First-principles data

Calculations on PtB [P63/mmc] with r2SCAN yield a magnetic moment per atom of 0.00 Bohr magnetons per atom.
Calculations on In3B4 [C2/m] with r2SCAN yield an E_form of 0.04 eV per atom.
With r2SCAN+rVV10, we obtain for MgCd2As2 [P-3m1] a modulus of rigidity of 24 GPa and a Young modulus of 65 GPa.
With r2SCAN+U, we obtain for Ba2Sr6Ti5Re3O24 [P4/mmm] an energy lowering from the trial's own spin structure to the most stable one found, whether collinear or non-collinear of 0.0 meV per magnetic atom, a non-collinear energy gain ΔE at fixed cell and atomic positions of 0.0 meV per magnetic atom, an energy gain of noncollinear order over the lowest collinear state of 0.0 meV per magnetic atom, an energy gain of noncoplanar order over the lowest coplanar or collinear state of 0.0 meV per magnetic atom, a stabilization energy of the lowest collinear or noncollinear state relative to the ferromagnet of 347 meV per magnetic atom and a magnetization allowing for noncollinear spins of 0.00 T.